tetragonal WRh2 (space group I4_1/amd) by r2SCAN+SOC => near-Fermi-level density of states (DOS, window half-width ≈ 0.4 eV) 0.726 states/eV per atom
WReSeS3, sheet by DFT-PBEsol => near-Fermi-level density of states (DOS, window half-width ≈ 0.4 eV) 0.386 states/eV per atom